Computed values

Within r2SCAN ΔSCF, the mean line of the regular Hf atoms 3 to 5.5 Å from the metal in the monoclinic HfO2(010) in a stack of monoclinic HfO2(010) between Pt(111) electrodes (remark: one small model of the interface; the oxide's binding energies are probably too high) is found to have a shift in Hf 4f core-electron binding energy (CEBE) on going from HfF4 gas (vacuum-level zero) to the solid (Fermi-level zero) of -8.87 eV. A Hf atom (bonded to 7 O at 2.03 to 2.82 Å; 3.0 Å from the defect's centre; 2.8 Å into the amorphous HfO2 from the electrode's outer plane) at F on N's site (in the electrode's outer plane) in a stack of amorphous HfO2 sandwiched between TiN(001) electrodes with 5.2 additional O atoms/nm² was studied in PBEsol ΔSCF on r2SCAN geometries (remark: atoms' shifts narrowly missed their lab check; one small model of the interface; the stack has a lower, rebuilt form; includes a wider rearrangement of the stack; atoms move off their sites; the oxide's binding energies are probably too high), where its shift in Hf 4f core-electron binding energy (CEBE) on going from HfF4 gas (vacuum-level zero) to the solid (Fermi-level zero) equals -8.53 eV. A Hf atom (bonded to 7 O at 2.02 to 2.22 Å; 3.3 Å into the monoclinic HfO2(010) from the electrode's outer plane) in a stack of W(110)/m-HfO2(010)/W(110) stack with 5.6 extra O atoms per nm² was studied in LAK ΔSCF on r2SCAN geometries (remark: atoms' shifts narrowly missed their lab check; one small model of the interface; the oxide's binding energies are probably too high), where its shift in Hf 4f core-electron binding energy (CEBE) on going from HfF4 gas (vacuum-level zero) to the solid (Fermi-level zero) equals -8.65 eV. A Hf atom (bonded to 6 O at 2.03 to 2.33 Å; 2.9 Å into the monoclinic HfO2(010) from the electrode's outer plane) in a stack of monoclinic HfO2(010) between Mo(110) electrodes was studied in r2SCAN ΔSCF (remark: atoms' shifts narrowly missed their lab check; one small model of the interface; a final state screened by an electron from the metal, up to 1 eV under the poorly screened one; the oxide's binding energies are probably too high), where its shift in Hf 4f core-electron binding energy (CEBE) on going from HfF4 gas (vacuum-level zero) to the solid (Fermi-level zero) equals -9.02 eV. Within r2SCAN ΔSCF, a Hf atom (bonded to 7 O at 2.01 to 2.30 Å; 5.2 Å into the amorphous HfO2 from the electrode's outer plane) in a stack of amorphous HfO2 layer contacted on both sides by Ru(0001) (remark: atoms' shifts narrowly missed their lab check; one small model of the interface; the stack has a lower, rebuilt form; the oxide's binding energies are probably too high) is found to have a shift in Hf 4f core-electron binding energy (CEBE) on going from HfF4 gas (vacuum-level zero) to the solid (Fermi-level zero) of -9.23 eV.